First-principles data

rev-vdW-DF2 predicts that AuScNI (space group R3m) has a volume of 19.0 Å³ per atom.
r2SCAN meta-GGA gives LaYAl$_{2}$O$_{6}$ (space group P$\bar{3}$m1) a volume of 12.6 Å³ per atom.